First-principles data

Mg substituting for Al (next to 4 P) in InAl3P3Sb in R3m (1 in 12) was studied in optPBE-vdW (remark: doubtful: the moment doesn't fit the electron count, so bands are partly filled on this k-mesh), where its total magnetization of the cell equals 0.556 Bohr magnetons and its maximum local spin moment equals 0.054 Bohr magnetons.

Within DFT (PBEsol), V(F)⁰ (site 2 of 3) in CsSc₂F₇ in Cmmm, no. 65 (30-atom simulation cell) is found to have a total magnetization of the cell of 1 Bohr magnetons and a maximum local spin moment of 0.129 Bohr magnetons.

Within OFR2, V(Cu)⁰ in BaSrCu₂S₂F₂ in P4mm, no. 99 (32-atom simulation cell) (remark: doubtful) is found to have a total magnetization of the cell of 0.312 Bohr magnetons and a maximum local spin moment of 0.025 Bohr magnetons.

Within HSEsol, P(N) in Sr₃MnN₃ in P6₃/m, no. 176 (substitution level 1/12) is found to have a total magnetization of the cell of 8 Bohr magnetons and a maximum local spin moment of 1.944 Bohr magnetons.

V(K)⁰ (10-fold site) in K₃OBr in P4/mbm, no. 127 (30-atom simulation cell) was studied in DFT (r2SCAN), where its total magnetization of the cell equals 1 Bohr magnetons and its maximum local spin moment equals 0.311 Bohr magnetons.

Within vdW-DF-C09, Au(Ge) (site 2 of 3) in CaGeO₃ wollastonite in P-1, no. 2 (substitution level 1/6) is found to have a total magnetization of the cell of 1 Bohr magnetons and a maximum local spin moment of 0.431 Bohr magnetons.

Within DFT (r2SCAN), W(Bi) in eulytine (Bi₄Si₃O₁₂) (substitution level 1/8) is found to have a total magnetization of the cell of 3 Bohr magnetons.

V(Mg)⁰ (site 2 of 2) in MgCd₂S₃ in Cm, no. 8 (36-atom simulation cell) was studied in AM05 (remark: doubtful: the moment doesn't fit the electron count, so bands are partly filled on this k-mesh), where its total magnetization of the cell equals 1.423 Bohr magnetons and its maximum local spin moment equals 0.170 Bohr magnetons.

Within hybrid DFT (HSE06), V(O)⁰ in La₂FeZnO₆ in R-3, no. 148 (40-atom simulation cell) (remark: doubtful: the run may have ended in a false, metastable or unconverged electronic or spin state) is found to have a total magnetization of the cell of 8 Bohr magnetons and a maximum local spin moment of 3.349 Bohr magnetons.

Sb(Sn) in ZnAl₂SnO₆ in R3, no. 146 (substitution level 1/4) was studied in DFT (PBEsol), where its total magnetization of the cell equals 0.926 Bohr magnetons and its maximum local spin moment equals 0.164 Bohr magnetons.

Within DD-RSH-CAM, Fe(Si) in BaCa₂MgSi₂O₈ in P-3, no. 147 (substitution level 1/6) is found to have a total magnetization of the cell of 4 Bohr magnetons.

Cd(Ga) in corundum-type Ga₂O₃ (substitution level 1/28) was studied in MS1, where its total magnetization of the cell equals 1 Bohr magnetons and its maximum local spin moment equals 0.106 Bohr magnetons.

Within DFT (r2SCAN), Fe substituting for Pd in PdIn in Pm-3m (12.5% Fe) (remark: doubtful) is found to have a total magnetization of the cell of 2.079 Bohr magnetons.

Within SCAN+rVV10, Ta substituting for W (site 1 of 2) in Ca3WO6 in R-3 (1 in 4) is found to have a total magnetization of the cell of 1 Bohr magnetons and a maximum local spin moment of 0.089 Bohr magnetons.

V(P)⁰ (site 4 of 4) in In₄P₂AsSb in Pm, no. 6 (32-atom simulation cell) was studied in B3LYP (remark: doubtful), where its total magnetization of the cell equals 0.500 Bohr magnetons and its maximum local spin moment equals 0.084 Bohr magnetons.

Within hybrid DFT (HSE06), Zn substituting for In (next to 4 As) in In5As3S3 in Pm (1 in 15) (remark: doubtful) is found to have a total magnetization of the cell of 0.500 Bohr magnetons and a maximum local spin moment of 0.086 Bohr magnetons.

Within DD-RSH-CAM, Fᵢ⁰ in LiBaP in P6₃/mmc, no. 194 (24-atom simulation cell) (remark: doubtful) is found to have a total magnetization of the cell of 0.250 Bohr magnetons and a maximum local spin moment of 0.095 Bohr magnetons.

Cd(Sn) in K2NiF4-type Ba₂SnO₄ (substitution level 1/5) was studied in DFT (PBEsol), where its total magnetization of the cell equals 2 Bohr magnetons and its maximum local spin moment equals 0.288 Bohr magnetons.

V(Ga)⁰ (site 2 of 2) in In₅Ga₂AlN₈ in P3m1, no. 156 (48-atom simulation cell) was studied in DFT (r2SCAN), where its total magnetization of the cell equals 3 Bohr magnetons and its maximum local spin moment equals 0.620 Bohr magnetons.

Pb(In) (site 1 of 2) in In₂Ga₂SeTe₃ in P3m1, no. 156 (substitution level 1/8) was studied in r2SCAN0 (remark: doubtful), where its total magnetization of the cell equals 0.500 Bohr magnetons and its maximum local spin moment equals 0.071 Bohr magnetons.

V(N)⁰ in RhCo₃N in Pm-3m, no. 221 (40-atom simulation cell) was studied in TASK (remark: doubtful), where its total magnetization of the cell equals 54.47 Bohr magnetons.

A neutral H interstitial in antifluorite Na2Se in Fm-3m (24-atom cell) was studied in DFT (r2SCAN), where its total magnetization of the cell equals 1 Bohr magnetons and its maximum local spin moment equals 0.219 Bohr magnetons.

Li(Ga) (next to 5 Ga) in CePdGa₆ in P4/mmm, no. 123 (substitution level 1/24) was studied in DFT (PBEsol) (remark: doubtful: the cells may be in different spin or electronic states, so their differences needn't come from the stated change), where its total magnetization of the cell equals 1.461 Bohr magnetons.

P(O) (site 3 of 3) in Na₂TeO₃ in P2₁/c, no. 14 (substitution level 1/24) was studied in DFT (r2SCAN), where its total magnetization of the cell equals 1 Bohr magnetons and its maximum local spin moment equals 0.478 Bohr magnetons.

Mn(Sb)⁰ in CrMnSb₂O₈ in Cmmm, no. 65 (24-atom simulation cell) was studied in DFT (r2SCAN) (remark: not the ground state), where its total magnetization of the cell equals 16 Bohr magnetons and its maximum local spin moment equals 3.218 Bohr magnetons.

Pt(Nb) in Sr₂AlNbO₆ in Fm-3m, no. 225 (substitution level 1/4) was studied in PBEsol+SOC (remark: doubtful), where its total magnetization of the cell equals 0.371 Bohr magnetons, its maximum local spin moment equals 0.135 Bohr magnetons and its maximum absolute local orbital moment equals 0.241 Bohr magnetons.

Within optB88-vdW, Hf(Ga) (site 1 of 2) in epsilon-GaSe (substitution level 1/16) (remark: doubtful) is found to have a total magnetization of the cell of 0.000 Bohr magnetons and a maximum local spin moment of 0.000 Bohr magnetons.

Within hybrid DFT (HSE06), vanadium incorporated on the platinum sublattice (next to 3 Se and 3 Te) in a sheet of Pt₃Se₄Te₂ (substitution level 1/9) is found to have a total magnetization of the cell of 1 Bohr magnetons and a maximum local spin moment of 1.908 Bohr magnetons.

A neutral Te-on-Ti antisite in CsTiTe2 in C2/c (32-atom cell) was studied in DFT (r2SCAN), where its total magnetization of the cell equals 4 Bohr magnetons and its maximum local spin moment equals 0.960 Bohr magnetons.

Rh(Si) in Si₂CN₄ in Aea2, no. 41 (6.25% Rh substitution) was studied in r2SCAN+D3(BJ)-ATM, where its total magnetization of the cell equals 1 Bohr magnetons and its maximum local spin moment equals 0.358 Bohr magnetons.

Within DFT (PBEsol), Pt substituting for V in tetragonal LaVO4 in I41/amd (25% Pt) is found to have a total magnetization of the cell of 1 Bohr magnetons and a maximum local spin moment of 0.298 Bohr magnetons.

Within MS1, Ge(P) in lacroixite (NaAlPO₄F) (substitution level 1/4) is found to have a total magnetization of the cell of 1 Bohr magnetons and a maximum local spin moment of 0.366 Bohr magnetons.